At the optB88-vdW level, the (110) surface of TiNbRu2 (Fm-3m) (6.6 Å film) shows a work function of 4.35 eV.

At the DFT-PBE level, rhombohedral Ba2BiTaO6 shows a lattice constant a of 6.156 Å and a lattice constant c of 14.86 Å.